First-principles data

a-InGaZnO4 (low density, 5.53 g/cc), O atom (bonded to 2 Ga and 1 Zn; 2.88 Å from the defect) at interstitial H (charge -1; as H on metal; nearest metals Zn at 1.7 Å, In at 1.9 Å, Ga at 3.1 Å, Ga at 3.4 Å and Zn at 3.4 Å) / LAK on r2SCAN geometries (remark: such values missed their lab check; a learned potential made the glass; usually not the lowest form at this charge) / quadrupole coupling C_Q of ¹⁷O: 5.24 MHz
amorphous Ga-Zn oxide (Ga:Zn = 5:1), O atom (bonded to 3 Ga at 1.84 to 1.96 Å), defect-free, quenched sample 1 / HSE06 on r2SCAN geometries (remark: such values missed their lab check; a learned potential made the glass) / quadrupole coupling C_Q of ¹⁷O: 5.80 MHz
amorphous In-Ga-Zn oxide (In:Ga:Zn = 5:1:6), O atom (bonded to 2 In and 2 Zn; 3.18 Å from the defect) at an O vacancy holding one H (charge -1; as H on metal; the missing O was bonded to 2 In and 2 Zn; nearest metals Zn at 1.9 Å, In at 2.1 Å, In at 2.1 Å, Zn at 2.5 Å and In at 3.2 Å) / HSE06 on r2SCAN geometries (remark: such values missed their lab check; a learned potential made the glass; it may ionize in a larger cell; metals trap two of the electrons, and in HSE06 such forms are almost never as stable as charge +1) / quadrupole coupling C_Q of ¹⁷O: 3.30 MHz
amorphous In-Zn oxide (In:Zn = 5:1), O atom (neighbours Zn at 1.98 Å (which has 4 O), In at 2.09 Å (5 O), In at 2.30 Å (6 O), In at 2.31 Å (5 O); 2.71 Å from the defect) at interstitial H (charge -1; as H on metal; nearest metals In at 1.8 Å, In at 2.6 Å, In at 2.7 Å, In at 3.0 Å and In at 3.1 Å) / HSE06 on r2SCAN geometries (remark: such values missed their lab check; a learned potential made the glass; usually not the lowest form at this charge) / quadrupole coupling C_Q of ¹⁷O: 3.44 MHz / field-gradient asymmetry η: 0.26